Calculated properties

TiTa5C3 in R3 by DFT-HSE06 -> electronic density of states near the Fermi level (within about 0.4 eV) 0.298 states/eV per atom
Hf4GaSnN2 in P-6m2 by mBEEF -> electronic density of states near the Fermi level (within about 0.4 eV) 0.344 states/eV per atom